First-principles data

1. interface-adjacent O vacancy in the SiO$_{2}$/4H-SiC(1$\bar{1}$00) heterostructure, interface 1, depth 5.5 Å into a-SiO$_{2}$, 2 silicon neighbors: HSE06 (remark: one site in one model; shallow levels aren't counted) lowest-formation-energy charge state with the Fermi level at the valence band edge of 4H-SiC 2 e, stable charge state at the CBM of 4H-SiC 0.00 e